First-principles data

Kwant, on bands from HSE06 with spin-orbit coupling gives stishovite (silica) (space group P42/mnm) (remark: or more) a tunneling resistance-area product (RA) at zero bias of 5 log₁₀ of Ω cm².